Computed values

We ran DFT-r2SCAN on Co6Pd2C (space group P4/mmm) and found that its crystallographic density Dx is 9.09 g/cm³, its formation energy ΔEcp relative to the most competing phases is 209 meV/atom, its cohesive energy Ec is 4.71 eV/atom and its N(EF) is 0.53 per eV per atom.
We ran r2SCAN+U+rVV10 on TiSnO2 (space group Cmc2_1) and found that its crystallographic density Dx is 5.53 g/cm³, its formation energy ΔEcp relative to the most competing phases is 56 meV/atom and its N(EF) is 0.19 per eV per atom.
When Rb2(NH2)Cl (space group P2_1/m) is calculated with r2SCAN+rVV10, the crystallographic density Dx is 3.15 g/cm³, the formation energy ΔEcp relative to the most competing phases is -1 meV/atom and the cohesive energy Ec is 3.13 eV/atom.
When Zn2Ga3Ge5 (space group P2/c) is calculated with DFT-r2SCAN, the crystallographic density Dx is 5.93 g/cm³, the formation energy ΔEcp relative to the most competing phases is 54 meV/atom, the cohesive energy Ec is 3.03 eV/atom and the N(EF) is 0.17 per eV per atom.
When LaNbSn2 (space group Amm2) is calculated with DFT-r2SCAN, the crystallographic density Dx is 7.12 g/cm³, the formation energy ΔEcp relative to the most competing phases is 162 meV/atom, the cohesive energy Ec is 4.67 eV/atom and the N(EF) is 0.65 per eV per atom.
We ran DFT-r2SCAN on W4Fe2Ge (space group Cmmm) and found that its crystallographic density Dx is 14.83 g/cm³, its formation energy ΔEcp relative to the most competing phases is 105 meV/atom, its cohesive energy Ec is 6.36 eV/atom and its N(EF) is 0.47 per eV per atom.
When Mn5CP2 (space group C2/m) is calculated with r2SCAN+rVV10, the crystallographic density Dx is 6.37 g/cm³, the formation energy ΔEcp relative to the most competing phases is 44 meV/atom, the cohesive energy Ec is 4.43 eV/atom and the N(EF) is 0.07 per eV per atom.
We ran DFT-r2SCAN on Y4RhPt6Ge6 (space group Im-3m) and found that its crystallographic density Dx is 11.29 g/cm³, its formation energy ΔEcp relative to the most competing phases is 26 meV/atom, its cohesive energy Ec is 5.69 eV/atom and its N(EF) is 0.35 per eV per atom.